Calculated properties

crystal  space group  case  method  remark  result
cobalt metal  P6_3/mmc, hexagonal  Ta substituting for Co at the basal ⟨a⟩ edge dislocation, Burgers vector 1/3⟨11-20⟩, line along ⟨1-100⟩, glide plane (0001), one defect per 8.7 Å of line  RPBE  -  dNN(Ta) at the dislocation core 2.54 Å; Löwdin atomic charge of Ta at the dislocation core -0.14 e; Hirshfeld μ(Ta), core site 0.53 μ_B; lowest-energy site to core center distance 3.1 Å; Voronoi excess volume of its most favourable core site before segregation 6.3 %
oxidation of GeH(SiH3)F-H (a cluster analogue of SiGe) at its Ge-H bond by ethaneperoxoic acid in aqueous media  -  3 further explicit waters, etchant at 1 mol/L, multistep oxidation  ωB97M-V/SMD//B3LYP-D4  this method missed its lab check; no saddle was found, so a constrained structure stands in for it  ΔG_TS1 relative to the sum of the isolated reactants (Ge–O bond making, T = 25 °C) 23.0 kJ mol⁻¹
O_i in low-density a-InGaZnO4 (ρ = 5.53 g/cm³)  -  at a site where it rests at charge 0 as a peroxide ion, with O bonded to Ga at 1.91 Å, Zn at 2.02 Å, and O bonded to Zn at 1.90 Å, In at 2.20 Å  HSE06 (relaxed in HSE06)  a learned potential made the glass; not checked against measurements, and a related check on crystals missed; one site in one model; includes a lasting rearrangement of the glass; a lower form of another sort isn't counted  (0/-) CTL below the CBM 0.85 eV; (-/2-) CTL below the CBM 1.65 eV; (0/-) CTL above the VBM 1.83 eV; (-/2-) CTL above the VBM 1.02 eV
adsorbed Co(CO)3 on the Si-terminated (111) surface of CoSi2 at a preadsorbed Si coverage of 16.1 atoms nm⁻²  -  1.12 nm² cell  optB88-vdW//rev-vdW-DF2  the same calculation in rev-vdW-DF2 missed its lab check on clean surfaces; an adsorbed state may be short-lived  E_ads − E_ads(clean surface), positive if weaker 0.79 eV
ditantalum silicide  I4/mcm, tetragonal  C interstitial (C_i)  RPBE  not checked against measurements  defect formation energy relative to the lowest-energy C site at the Ta-rich limit where a native defect becomes spontaneous 2.48 eV; defect formation energy relative to the lowest-energy C site at the Si-rich limit where a native defect becomes spontaneous 0.00 eV; relative formation energy of C (most stable site = 0) at chemical potentials midway between the two limits 0.57 eV
clean Mo(110)  -  reaction Mo(C6H6)2 → C12H11Mo* + H* (by C-H scission) at a full inhibitor layer of (dimethylamino)trimethylsilane (bound by SiMe3(NMe2) → SiC5H14N* + ½ H2; 2.0 per nm²), less one molecule per cell,, 1.54 nm² cell, gas at 10 Pa  transition-state theory on r²SCAN+rVV10  not checked against measurements; a structure isn't fully relaxed; with estimated vibrations  log10 of the site-normalized net reaction rate in s⁻¹ at 150 °C, with competing channels neglected 4.2; log10 of the site-normalized net reaction rate in s⁻¹ at 250 °C, with competing channels neglected 4.2; log10 of the site-normalized net reaction rate in s⁻¹ at 350 °C, with competing channels neglected 4.1
polar orthorhombic Pca2₁ HfO2 with an O vacancy at the 180° domain wall on (010)  -  with the tetragonal pattern reversed and the polar layers in register, which is locally Pbca, charge +1, defect at (0.25, 0.75, 0.25) of the non-polar parent's cell, 3-fold O site, one defect per 53 Å² of wall, wall moving with oxygen crossing the cation plane  LDA on r²SCAN+rVV10 geometries  not checked against measurements; uncorrected for its images' field, which can attract the wall  barrier to the wall stepping through the defect in the more favorable direction 0.793 eV; Eb (wall step through the defect, harder direction) 0.881 eV; overall energy barrier for the domain wall to pass the defect, easier direction 0.967 eV; overall activation energy for the domain wall to cross the defect, harder direction 0.969 eV
the gas-phase reaction MoH2Cp2 + cyclo[OSiH2OSiH2OSiH2] → MoH(OSiH2OSiH2OSiH3)Cp2  -  second reactant: a molecular model of a siloxane ring of three Si; surface modeled: silica  r²SCAN-D4//ωB97X-D3(BJ)  not checked against measurements; part of the path wasn't followed, so the barrier may be higher  Δ‡H at 298 K (singlet PES, referenced to separated reactants) 188.4 kJ mol⁻¹